[r2SCAN+rVV10 and r2SCAN] MoW₃Se₄S₄ (space group P3m1, #156): Raman shift of the strongest line = 346 cm-1, percent area of the most intense Raman band = 30, Raman efficiency (strongest line) = 1400 ×10⁻⁹ per cm per sr, Raman scattering efficiency integrated over the whole spectrum = 4900 ×10⁻⁹ per cm per sr, mean ε∞ = 11.56
[r2SCAN+rVV10 and r2SCAN] lizardite (Mg₃Si₂O₉H₄) (space group P31m, #157): Raman shift of the strongest line = 3815 cm-1, percent area of the most intense Raman band = 48, Raman efficiency (strongest line) = 53 ×10⁻⁹ per cm per sr, Raman scattering efficiency integrated over the whole spectrum = 110 ×10⁻⁹ per cm per sr, mean ε∞ = 2.45
[r2SCAN meta-GGA] aluminium vanadate (space group C222₁, #20): Raman shift of the strongest line = 1052 cm-1, percent area of the most intense Raman band = 49, Raman efficiency (strongest line) = 130 ×10⁻⁹ per cm per sr, Raman scattering efficiency integrated over the whole spectrum = 270 ×10⁻⁹ per cm per sr, mean ε∞ = 2.45
[r2SCAN meta-GGA] LiMgN (space group Pnma): Raman shift of the strongest line = 279 cm-1, percent area of the most intense Raman band = 29, Raman efficiency (strongest line) = 82 ×10⁻⁹ per cm per sr, Raman scattering efficiency integrated over the whole spectrum = 290 ×10⁻⁹ per cm per sr, mean ε∞ = 4.57
[r2SCAN meta-GGA] AlLaBaO₄ (space group P2₁2₁2₁, #19): Raman shift of the strongest line = 211 cm-1, percent area of the most intense Raman band = 10, Raman efficiency (strongest line) = 23 ×10⁻⁹ per cm per sr, Raman scattering efficiency integrated over the whole spectrum = 220 ×10⁻⁹ per cm per sr, mean ε∞ = 3.84
[r2SCAN meta-GGA] monoclinic gallium(III) oxide: Raman shift of the strongest line = 200 cm-1, percent area of the most intense Raman band = 27, Raman efficiency (strongest line) = 35 ×10⁻⁹ per cm per sr, Raman scattering efficiency integrated over the whole spectrum = 130 ×10⁻⁹ per cm per sr, mean ε∞ = 3.77; vs lab value: electronic permittivity 3.6 (β)
[r2SCAN+rVV10 and r2SCAN] Ag₂BaSiSe₂S₂ (space group C2, #5): Raman shift of the strongest line = 304 cm-1, percent area of the most intense Raman band = 37, Raman efficiency (strongest line) = 1000 ×10⁻⁹ per cm per sr, Raman scattering efficiency integrated over the whole spectrum = 2800 ×10⁻⁹ per cm per sr, mean ε∞ = 6.18
[r2SCAN meta-GGA] ScLa₃O₆ (space group Cmc2₁, #36): Raman shift of the strongest line = 348 cm-1, percent area of the most intense Raman band = 10, Raman efficiency (strongest line) = 59 ×10⁻⁹ per cm per sr, Raman scattering efficiency integrated over the whole spectrum = 580 ×10⁻⁹ per cm per sr, mean ε∞ = 4.11
[r2SCAN meta-GGA] wurtzite-stannite Cu2ZnGeS4 (space group Pmn21): Raman shift of the strongest line = 339 cm-1, percent area of the most intense Raman band = 59, Raman efficiency (strongest line) = 13000 ×10⁻⁹ per cm per sr, Raman scattering efficiency integrated over the whole spectrum = 23000 ×10⁻⁹ per cm per sr, mean ε∞ = 7.71; vs lab value: Cu2ZnGeS4 (phase not stated): electronic permittivity 6.3 (Sellmeier extrapolation to infinite wavelength, spectroscopic ellipsometry)
[r2SCAN meta-GGA] Bi₂Si₂O₇ (space group C2/m, #12): Raman shift of the strongest line = 161 cm-1, percent area of the most intense Raman band = 28, Raman efficiency (strongest line) = 150 ×10⁻⁹ per cm per sr, Raman scattering efficiency integrated over the whole spectrum = 520 ×10⁻⁹ per cm per sr, mean ε∞ = 3.97
[r2SCAN meta-GGA] cadmium chromate (space group Cmcm, #63): Raman shift of the strongest line = 951 cm-1, percent area of the most intense Raman band = 35, Raman efficiency (strongest line) = 660 ×10⁻⁹ per cm per sr, Raman scattering efficiency integrated over the whole spectrum = 1900 ×10⁻⁹ per cm per sr, mean ε∞ = 3.87
[r2SCAN meta-GGA] LaTeF (space group P6̄m2, #187): Raman shift of the strongest line = 112 cm-1, percent area of the most intense Raman band = 100, Raman efficiency (strongest line) = 710 ×10⁻⁹ per cm per sr, Raman scattering efficiency integrated over the whole spectrum = 710 ×10⁻⁹ per cm per sr, mean ε∞ = 7.06
[r2SCAN meta-GGA] Mg6SeS5 (space group C2/m): Raman shift of the strongest line = 250 cm-1, percent area of the most intense Raman band = 41, Raman efficiency (strongest line) = 6.9 ×10⁻⁹ per cm per sr, Raman scattering efficiency integrated over the whole spectrum = 17 ×10⁻⁹ per cm per sr, mean ε∞ = 5.04
[r2SCAN+rVV10 and r2SCAN] SnNa₄Se₄ (space group P4̄2₁c, #114): Raman shift of the strongest line = 196 cm-1, percent area of the most intense Raman band = 43, Raman efficiency (strongest line) = 1200 ×10⁻⁹ per cm per sr, Raman scattering efficiency integrated over the whole spectrum = 2900 ×10⁻⁹ per cm per sr, mean ε∞ = 4.45
[r2SCAN+rVV10 and r2SCAN] ordered Sn₀.₅Si₀.₅Se₂ (space group P4̄2c, #112): Raman shift of the strongest line = 194 cm-1, percent area of the most intense Raman band = 58, Raman efficiency (strongest line) = 15000 ×10⁻⁹ per cm per sr, Raman scattering efficiency integrated over the whole spectrum = 26000 ×10⁻⁹ per cm per sr, mean ε∞ = 6.91
[r2SCAN meta-GGA] zinc tantalate (space group P4₂/mnm, #136): Raman shift of the strongest line = 678 cm-1, percent area of the most intense Raman band = 32, Raman efficiency (strongest line) = 310 ×10⁻⁹ per cm per sr, Raman scattering efficiency integrated over the whole spectrum = 970 ×10⁻⁹ per cm per sr, mean ε∞ = 5.10
[r2SCAN meta-GGA] InZnF₄ (space group P1, #1): Raman shift of the strongest line = 203 cm-1, percent area of the most intense Raman band = 25, Raman efficiency (strongest line) = 140 ×10⁻⁹ per cm per sr, Raman scattering efficiency integrated over the whole spectrum = 560 ×10⁻⁹ per cm per sr, mean ε∞ = 3.19
[r2SCAN+rVV10 and r2SCAN] Nb₃SBr₇ (space group P3m1, #156): Raman shift of the strongest line = 285 cm-1, percent area of the most intense Raman band = 41, Raman efficiency (strongest line) = 3000 ×10⁻⁹ per cm per sr, Raman scattering efficiency integrated over the whole spectrum = 7300 ×10⁻⁹ per cm per sr, mean ε∞ = 6.28
[r2SCAN+rVV10 and r2SCAN] KLaSiS4 (space group P21): Raman shift of the strongest line = 404 cm-1, percent area of the most intense Raman band = 28, Raman efficiency (strongest line) = 300 ×10⁻⁹ per cm per sr, Raman scattering efficiency integrated over the whole spectrum = 1100 ×10⁻⁹ per cm per sr, mean ε∞ = 4.39
[r2SCAN meta-GGA] SnSrS₃ (space group Pnma, #62): Raman shift of the strongest line = 300 cm-1, percent area of the most intense Raman band = 37, Raman efficiency (strongest line) = 7200 ×10⁻⁹ per cm per sr, Raman scattering efficiency integrated over the whole spectrum = 19000 ×10⁻⁹ per cm per sr, mean ε∞ = 7.06
[r2SCAN meta-GGA] antifluorite lithium selenide: Raman shift of the strongest line = 350 cm-1, percent area of the most intense Raman band = 100, Raman efficiency (strongest line) = 55 ×10⁻⁹ per cm per sr, Raman scattering efficiency integrated over the whole spectrum = 55 ×10⁻⁹ per cm per sr, mean ε∞ = 4.01
[r2SCAN meta-GGA] melilite-type Be₂La₂GeO₇: Raman shift of the strongest line = 802 cm-1, percent area of the most intense Raman band = 28, Raman efficiency (strongest line) = 66 ×10⁻⁹ per cm per sr, Raman scattering efficiency integrated over the whole spectrum = 240 ×10⁻⁹ per cm per sr, mean ε∞ = 3.66
[r2SCAN+rVV10 and r2SCAN] ordered InTe₀.₅S₂.₅ (space group P1, #1): Raman shift of the strongest line = 71 cm-1, percent area of the most intense Raman band = 15, Raman efficiency (strongest line) = 2100 ×10⁻⁹ per cm per sr, Raman scattering efficiency integrated over the whole spectrum = 14000 ×10⁻⁹ per cm per sr, mean ε∞ = 6.27
[r2SCAN meta-GGA] CuPN₂ (space group I4̄2d, #122): Raman shift of the strongest line = 607 cm-1, percent area of the most intense Raman band = 71, Raman efficiency (strongest line) = 1100 ×10⁻⁹ per cm per sr, Raman scattering efficiency integrated over the whole spectrum = 1500 ×10⁻⁹ per cm per sr, mean ε∞ = 6.07
[r2SCAN meta-GGA] monoclinic barium orthotitanate: Raman shift of the strongest line = 759 cm-1, percent area of the most intense Raman band = 25, Raman efficiency (strongest line) = 120 ×10⁻⁹ per cm per sr, Raman scattering efficiency integrated over the whole spectrum = 490 ×10⁻⁹ per cm per sr, mean ε∞ = 3.64
[r2SCAN meta-GGA] GaSc₃O₆ (space group Cmc2₁, #36): Raman shift of the strongest line = 463 cm-1, percent area of the most intense Raman band = 9, Raman efficiency (strongest line) = 44 ×10⁻⁹ per cm per sr, Raman scattering efficiency integrated over the whole spectrum = 470 ×10⁻⁹ per cm per sr, mean ε∞ = 4.38
[r2SCAN meta-GGA] AlInCa₂S₅ (space group Cmc2₁, #36): Raman shift of the strongest line = 304 cm-1, percent area of the most intense Raman band = 27, Raman efficiency (strongest line) = 590 ×10⁻⁹ per cm per sr, Raman scattering efficiency integrated over the whole spectrum = 2200 ×10⁻⁹ per cm per sr, mean ε∞ = 5.51
[r2SCAN meta-GGA] orthorhombic lanthanum scandate: Raman shift of the strongest line = 215 cm-1, percent area of the most intense Raman band = 13, Raman efficiency (strongest line) = 67 ×10⁻⁹ per cm per sr, Raman scattering efficiency integrated over the whole spectrum = 520 ×10⁻⁹ per cm per sr, mean ε∞ = 4.63
[r2SCAN meta-GGA] C15 CaNi2 (space group Fd-3m): Raman shift of the strongest line = 236 cm-1
[r2SCAN meta-GGA] Al₂BaGeS₆ (space group P1, #1): Raman shift of the strongest line = 317 cm-1, percent area of the most intense Raman band = 30, Raman efficiency (strongest line) = 710 ×10⁻⁹ per cm per sr, Raman scattering efficiency integrated over the whole spectrum = 2400 ×10⁻⁹ per cm per sr, mean ε∞ = 4.86
[r2SCAN meta-GGA] Heusler InTiCu₂: Raman shift of the strongest line = 138 cm-1
[r2SCAN+rVV10 and r2SCAN] wurtzite ZnTe (space group P63mc): Raman shift of the strongest line = 182 cm-1, percent area of the most intense Raman band = 39, Raman efficiency (strongest line) = 26 ×10⁻⁹ per cm per sr, Raman scattering efficiency integrated over the whole spectrum = 67 ×10⁻⁹ per cm per sr, mean ε∞ = 7.64; vs lab value: ZnTe (sphalerite, F-43m): electronic permittivity 7.28